{"formula": "amorphous InGaZnO4 of low density (5.53 g/cm³)", "case": "Zn atom (bonded to 4 O; 3.73 Å from the defect) at an O vacancy (charge +2; the missing O was bonded to 2 In and 1 Ga; nearest metals In at 2.2 Å, Ga at 2.3 Å, In at 2.4 Å, In at 3.3 Å and Ga at 3.6 Å)", "xc": "r2SCAN", "remark": "such values missed their lab check; a learned potential made the glass", "⁶⁷Zn NMR quadrupolar coupling parameter C_Q [MHz]": 22.0, "electric-field-gradient (EFG) asymmetry η": 0.65}
{"formula": "an extra Cu atom in amorphous Ru50Ta50", "case": "relaxed from the largest voids, mean over sites", "xc": "PBEsol on r2SCAN geometries", "remark": "the same calculation in r2SCAN missed its lab check; a learned potential made the glass; single hops understate the barrier to diffusion", "minimum single-hop barrier [eV]": 1.15}
{"formula": "the reaction HCO* → CO* + H* on Ru/Si-terminated CsCl-type RuSi(110)", "xc": "harmonic transition-state theory on r2SCAN+rVV10//rev-vdW-DF2", "remark": "the same calculation in rev-vdW-DF2 missed its lab check on barriers; the saddle is mainly another motion than the bond's breaking", "log10(kf/s⁻¹) at 200 °C": 9.8, "log10(kf/s⁻¹) at 300 °C": 10.5, "log10(kf/s⁻¹) at 400 °C": 11.0, "base-10 logarithm of the per-site reverse rate constant in s⁻¹ at 300 °C and unit coverages": -0.4}
{"formula": "the reaction BBB* → B2* + B* on Rh(111)", "xc": "optB88-vdW//rev-vdW-DF2", "remark": "the same calculation in rev-vdW-DF2 missed its lab check", "activation energy from the adsorbed reactant [eV]": 0.61}
{"formula": "zinc-blende Si0.5Ge0.5", "sg": "F-43m", "case": "germanium vacancy (V(Ge)), an ordered alloy, charge -2, spin 1, about D2d symmetry, nucleus: Si with 3 Ge at 2.43 to 2.50 Å, with the most spin, mean of 4 alike", "xc": "PBEsol on HSE06 geometries", "remark": "a lower, rearranged state exists; the state is in doubt; the isotropic part lacks core polarization", "Fermi-contact hyperfine coupling a for silicon-29 [MHz]": -188, "silicon-29 dipolar hyperfine coupling constant (A∥ − A_iso)/2 [MHz]": -6.58}
{"formula": "gaseous SeO2(OH)2", "case": "name: dihydroxodioxoselenium", "xc": "ωB97X-D3(BJ)", "distance from the Se centre to the nearest ligand O atom [Å]": 1.584, "longest Se–O distance from the central atom to a ligand [Å]": 1.730, "narrowest O–Se–O angle [°]": 101, "∠(O–Se–O)_max [°]": 125}
{"formula": "N-adsorbed Ni(100) (θ = 16.7 N/nm², initially adsorbate-free surface)", "case": "0.96 nm² surface cell", "xc": "r2SCAN+rVV10", "remark": "a rebuilt layer, which a real surface needn't reach; from a provisional projection; its electronic state is in doubt", "ICOHP(N-Ni), mean for added N bonded to 5 Ni [eV]": -3.49, "mean BO(N–Ni) by ICOBI, added N bonded to 5 Ni": 0.44}
{"formula": "S ingress at the Al-terminated (100) face of RuAl", "case": "1.4 S atoms per nm², from the lowest-energy adsorption site to the lowest-energy subsurface site at depth ≤ 2.15 Å", "xc": "r2SCAN+rVV10 on rescaled rev-vdW-DF2 geometries", "remark": "not checked against measurements; the saddle leads to a state with a displaced host atom", "overall energy barrier without zero-point correction [eV]": 5.51}
{"formula": "Bi2 La1 Li1", "sg": "P4/nmm", "case": "structure optimized with r2SCAN", "xc": "r2SCAN + SOC + Boltzmann transport with a constant relaxation time", "remark": "the same calculation in r2SCAN missed its lab check on Hall coefficients for a constant mean free path; without dispersion, so weakly bound layers or chains may lie too far apart; so anisotropic that a polycrystal's value can lie far from the mean", "weak-field ordinary Hall coefficient at 295 K with the magnetic field along the a axis [×10⁻¹⁰ m³/C]": -104, "ordinary Hall coefficient R0 in the low-field limit (T = 295 K, H ∥ c, negative for electrons) [×10⁻¹⁰ m³/C]": -6.97, "ordinary RH at 295 K (low-field limit, directional average, negative if electron-like) [×10⁻¹⁰ m³/C]": -71.4}
{"formula": "Ir grown on Ir(111) by thermal ALD from alternating exposures to (MeCp)Ir(cod) and O3", "case": "doses: 10 Pa for 2 s then 100 Pa for 10 s, with 5 s purges, cod: 1,5-cyclooctadiene", "xc": "a mean-field microkinetic model on optB88-vdW//rev-vdW-DF2 (worse than guessing on published processes)", "remark": "this model missed its lab check; the model has no sink for the precursor's carbon, so any that stays limits growth; saturation is unsure, as dense layers rebuild the surface", "ALD window start temperature (temperature scan 50 to 400 °C) [°C]": 300}
{"formula": "isolated system of one neutral iron atom and one neutral tungsten atom", "case": "lowest potential curve found, separated-atom asymptote set to zero", "xc": "scalar-relativistic LDA", "remark": "not checked against measurements; lacks spin-orbit coupling, which matters here", "interaction potential at an internuclear distance of 1 Å [eV]": 120.0, "interaction potential at an internuclear distance of 1.1 Å [eV]": 67.68, "interaction potential at an internuclear distance of 1.2 Å [eV]": 36.48, "interaction potential at an internuclear distance of 1.3 Å [eV]": 17.91, "interaction potential at an internuclear distance of 1.4 Å [eV]": 7.116, "interaction potential at an internuclear distance of 1.5 Å [eV]": 1.031}
{"formula": "aqueous Ge-Si scission with HF as the etching species (Ge(OH)2F-SiH3 cluster for SiGe)", "case": "3 extra explicit H2O, [etchant] = 1 M, associative pathway", "xc": "ωB97M-V/SMD//B3LYP-D4", "remark": "this method missed its lab check", "E_elec(RC) rel. to isolated reactants [kJ mol⁻¹]": -31.2, "ΔE_elec of TS1 (Ge–F formation, 2 H transfers) vs. separated reactants [kJ mol⁻¹]": -27.6, "electronic energy of the adduct intermediate relative to the separated reactants [kJ mol⁻¹]": -46.4, "E_elec(TS2, Ge–Si breaking and H transfer) − E_elec(separated reactants) [kJ mol⁻¹]": 138.4, "product complex (PC) electronic energy relative to infinitely separated reactants [kJ mol⁻¹]": -49.2}
{"formula": "amorphous gallium-zinc oxide (1:2 Ga:Zn)", "case": "Zn atom (bonded to 4 O; 2.83 Å from the defect) at interstitial H (charge +1; as a hydroxyl; nearest metals Ga at 2.4 Å, Zn at 2.5 Å, Zn at 2.5 Å, Zn at 2.6 Å and Zn at 2.8 Å)", "xc": "r2SCAN", "remark": "not checked against measurements; a learned potential made the glass; includes a lasting rearrangement of the glass; without the cell's charged background, about 0.2 eV higher per unit of positive charge; with the core hole its sign may differ", "initial-state contribution to the Zn 1s binding energy shift from the average over Zn atoms in the defect-free film [eV]": 0.24, "change in the atom's initial-state Zn 1s binding energy on introducing the defect [eV]": 0.19}
{"formula": "wurtzite GaN", "case": "substitutional zinc on the gallium site (Zn(Ga)), [defect] = 1×10²⁰ cm⁻³, q = -1, ignoring scattering from mobile carriers", "xc": "HSE06 (partly with r2SCAN force constants) + T-matrix and Boltzmann transport", "remark": "the same calculation in r2SCAN missed its lab check on dopants that give free carriers; the defect's scattering is probably a little low", "mean phonon-defect scattering rate τ⁻¹ at a frequency of 1 THz [ns⁻¹]": 0.012, "mean phonon-defect scattering rate τ⁻¹ at a frequency of 1.5 THz [ns⁻¹]": 0.058, "mean phonon-defect scattering rate τ⁻¹ at a frequency of 2 THz [ns⁻¹]": 0.18, "mean phonon-defect scattering rate τ⁻¹ at a frequency of 3 THz [ns⁻¹]": 1.1, "mean phonon-defect scattering rate τ⁻¹ at a frequency of 4 THz [ns⁻¹]": 8.9, "mean phonon-defect scattering rate τ⁻¹ at a frequency of 6 THz [ns⁻¹]": 24}
{"formula": "bare W(110)", "case": "reaction HfCp(NMe2)3 → C11H22HfN3* + H* (by C-H scission; HfCp(NMe2)3 = (cyclopentadienyl)tris(dimethylamido)hafnium) at a full inhibitor layer of thiophene (bound by thiophene → C4H4S*; 2.7 per nm²), less one molecule per cell,, 1.48 nm² cell", "xc": "r2SCAN+rVV10", "remark": "not checked against measurements", "reaction energy with the products still adsorbed, referenced to the separated reactants [eV]": -2.14}
{"formula": "CHNH_ad → CNH_ad + H_ad on Al-terminated γ-TiAl (110)", "xc": "harmonic transition-state theory on r2SCAN+rVV10//rev-vdW-DF2", "remark": "the same calculation in rev-vdW-DF2 missed its lab check on barriers; the slab's lower magnetic state isn't used", "log10(kf/s⁻¹) at 200 °C": 11.3, "log10(kf/s⁻¹) at 300 °C": 11.7, "log10(kf/s⁻¹) at 400 °C": 11.9, "base-10 logarithm of the per-site reverse rate constant in s⁻¹ at 300 °C and unit coverages": 7.3}
{"formula": "amorphous indium gallium zinc oxide with an atomic ratio of In:Ga:Zn = 1:1:2", "case": "O atom (neighbours Zn at 1.96 Å (which has 4 O), Zn at 1.98 Å (4 O), Zn at 2.01 Å (4 O), In at 2.20 Å (6 O); 2.57 Å from the defect) at an O vacancy (charge 0; the missing O was bonded to 1 Ga and 3 Zn; nearest metals Ga at 1.4 Å, Zn at 1.7 Å, Zn at 2.0 Å, Zn at 2.2 Å and In at 2.9 Å)", "xc": "r2SCAN", "remark": "such values missed their lab check; a learned potential made the glass", "¹⁷O quadrupole coupling C_Q (eQV_zz/h) [MHz]": -1.44, "electric-field-gradient (EFG) asymmetry η": 0.79}
{"formula": "indium-doped zinc blende Al0.83Sc0.17N, 16.7 at.% on the cation sublattice", "case": "zero stress, one Al32Sc8In8N48 special quasirandom structure (SQS)", "xc": "HSE06 on r2SCAN+rVV10 geometries", "remark": "not checked against measurements", "valence band edge relative to the wurtzite VBM, with levels aligned at the anions [eV]": -0.11, "conduction-band offset relative to the wurtzite phase, aligned at the anions [eV]": -0.16}
{"formula": "WN(0001)/w-AlN(0001)/WN(0001) junction in short circuit with W termination of both electrodes", "case": "8-cation-layer film, WN electrodes (NiAs structure) strained to the film's lattice, monodomain, sharp interfaces", "xc": "PBEsol with a finer k-mesh on r2SCAN+rVV10 geometries", "remark": "the same calculation in r2SCAN+rVV10 missed its lab check; includes any change in the interface's bonding", "change in electron Schottky barrier height on polarization reversal (P away from minus toward the electrode) [eV]": -0.71}
{"formula": "gaseous CrCl3⁺", "case": "triplet, cation of: chromium trichloride", "xc": "ωB97X-D3(BJ)", "zero-point energy correction [eV]": 0.112}
{"formula": "HfO2 (amorphous, 6.7 surface OH per nm²)", "case": "N atom (bonded to 2 C and Zr; accepting an H bond from O) of intact adsorbed Zr(NMe2)4, adsorbed at a surface density of 0.84 × 10¹⁴ per cm²", "xc": "r2SCAN ΔSCF on r2SCAN+rVV10 geometries", "remark": "its lab check passed, but had no case like this; one small patch, and a learned potential made the glass; at best metastable, as a reacted form is lower; a bond of the surface opens", "N 1s core ionization energy (relative to the vacuum level of the surface with no adsorbate, calibrated using one experimental peak) [eV]": 402.60}
{"formula": "gas-phase reaction SiH3(NSi2H6) + NH3 → SiH3(NH2) + disilazane", "case": "NSi2H6: disilylamido", "xc": "PBE0-D3(BJ)", "remark": "not checked against measurements", "ΔH_rxn at 298 K [kJ mol⁻¹]": 15.6, "ΔrS(298 K, 1 bar) [J/(mol K)]": 26}
{"formula": "α-quartz SiO2", "case": "substitutional arsenic on the silicon site (As(Si)), total magnetic moment 1 μB for q = 0 and 0 μB for q = -1", "xc": "DD-r2SCAN", "remark": "one charge is never the lowest (negative U); such barriers missed their lab check, and real ones can be far lower", "classical e⁻ capture barrier (CCD curve crossing, q_initial = 0) [eV]": 0.69, "Marcus activation energy for electron capture by the defect in charge state 0 [eV]": 0.85}
{"formula": "beta-Si3N4", "sg": "P63/m", "case": "carbon at an interstitial site (C(i)), charge +1, spin 1/2, about C1 symmetry, nucleus: Si with 4 N at 1.71 to 1.89 Å, 2.74 Å from the atom with the most spin", "xc": "r2SCAN on HSE06 geometries", "remark": "the isotropic part lacks core polarization", "Fermi-contact hyperfine coupling a for silicon-29 [MHz]": -56.5, "silicon-29 dipolar hyperfine coupling constant (A∥ − A_iso)/2 [MHz]": -2.82}